First-principles data

| crystal | case | method | remark | N_contacts/A for O(film)–Ru(electrode) [per nm²] | d_min(O_film–Ru_electrode) [angstrom] | mean separation of film O and electrode Ru atoms in contact across the interface [angstrom] | N_contacts/A for Hf(film)–Ru(electrode) [per nm²] | d_min(Hf_film–Ru_electrode) [angstrom] | mean separation of film Hf and electrode Ru atoms in contact across the interface [angstrom] |
|---|---|---|---|---|---|---|---|---|---|
| shorted FeCAP made of (111)-oriented Pca21 HfO2 and Ru(0001) electrodes | 6 cation planes thick, hcp Ru strained to fit the film, abrupt single-domain model, polarization counted from cubic fluorite, with 1/2 O removed and 1/2 N added for each outermost cation at its top interface, polarized toward the top interface, at the interface that the polarization points away from | r²SCAN+rVV10 | not checked against measurements | 11.1 | 1.98 | 2.22 | 33.4 | 2.96 | 3.43 |